Simulation summary

formula & symmetry & case & theory & remark & substitutional energy [eV] \\
\hline
Mo3S5Se & P3m1 & Ta substituting for Mo (site 2 of 3), 1 in 12 & MACE-MPA-0 (machine-learned potential) & doubtful: it includes the strain energy of another functional's geometry & -0.30 \\
ZnS & Cm & Si substituting for Zn (site 2 of 5), 1 in 15 & DFT-HSE06 & - & 3.38 \\
Ni5Al3 & Cmmm & As_Al defect (next to 4 Al and 8 Ni), 1 of 12 replaced & PET-OMat-S (machine-learned potential) & - & 1.07 \\
CsLiFeS2 & Cmme & P_S defect, 1 of 12 replaced & DFT-HSE06 & doubtful: the cells may be in different spin or electronic states, so their differences needn't come from the stated change & 2.19 \\
C15 NbCo2 & Fd-3m & Rh substituting for Co, 1 in 16 & SevenNet-l3i5 (machine-learned potential) & - & -0.07 \\
SrTaNO2 & I4cm & S substituting for N, 1 in 8 & DFT-PBEsol & - & 0.20 \\
In3Ga5Se6S2 & Pm & Al substituting for Ga (site 4 of 5), 1 in 10 & rVV10 & - & -0.51 \\
K3ScCl6 & R-3 & Ti substituting for Sc, 1 in 4 & DFT-PBEsol & - & 2.38 \\
Ga3AlPAs3 & Pmm2 & Sn_Ga defect (next to 3 As and 1 P), 1 of 12 replaced & DFT-PBEsol & - & 1.48 \\
GaS & R-3m & Si_S defect, 1 of 14 replaced & r2SCAN+rVV10 & - & 3.55 \\
PtCu3 & Pm-3m & Cd_Cu defect, 1 of 24 replaced & DFT-PBEsol & - & -0.02 \\
InS & Pnnm & Rh_S defect, 1 of 16 replaced & vdW-DF & doubtful: it includes the strain energy of another functional's geometry & 3.03 \\
Sc2GaAl3N6 & P3m1 & As_N defect (site 5 of 6), 1 of 24 replaced & DFT-HSE06 & doubtful: it includes the strain energy of another functional's geometry & 6.18 \\
Ca2AgAl7 & C222 & Sn_Al defect (site 4 of 5), 1 of 21 replaced & DFT (LDA) & doubtful: it includes the strain energy of another functional's geometry & 0.08 \\
Ge5Si7 & P-4m2 & Sn_Si defect (site 1 of 4), 1 of 28 replaced & DFT-PBEsol & - & 0.36 \\
BaNb2O6 & Pbam & Ru substituting for Nb, 1 in 8 & PET-OMat-S (machine-learned potential) & - & 6.51 \\